Simulation summary

PET-OMat-S (machine-learned potential) gives a germanium dopant on a silicon site (Ge_{Si}) in Hg4SiSe6 in Cc (1-in-4 replacement) a substitution energy E_sub of 0.61 eV. DFT-PBEsol gives a neutral P vacancy in GaP in R-3m (28-atom cell, P-rich) a ΔE_f of 2.55 eV. DFT-PBEsol gives a neutral Y-on-Pd antisite (4-fold site) in YPd6Ga4 in P-6m2 (33-atom cell, from the pure elements) a ΔE_f of 1.53 eV. DFT-HSE06 predicts that a thin film exposing the (11-20) face of Zr4GeC2As (approximately 8 Å thick) has a calculated energy gap of 0.00 eV. MACE-MPA-0 (machine-learned potential) gives Bi substituting for Si (site 1 of 2) in B3Si in Imma (1 in 16) a substitution energy E_sub of 1.65 eV. HISS gives an ultrathin sheet of Ga2SnI6 (gallium tin iodide) in R3 (4 monolayers) (remark: doubtful) an electron effective mass of 0.65 m_e. HSE03 predicts that Ag2CaGeSi in I4mm has an electronic density of states near the Fermi level (within about 0.2 eV) of 0.247 states/eV per atom. HSE03 gives Lu2PbCl2 (lutetium lead chloride) in R-3m a calculated energy gap of 0.00 eV.